{"formula": "Ga adatom on Ir(111)", "xc": "r2SCAN+rVV10", "d(ad–Ir), shortest, most stable site [angstrom]": 2.50, "height above the topmost atom of the clean surface at the most stable adsorption site [angstrom]": 1.93, "net atomic charge from Bader analysis at the most stable site [e]": 0.53, "absolute Hirshfeld spin moment of the adatom at its most stable site [μ_B]": 0.00, "E_hcp − E_fcc [eV]": -0.070}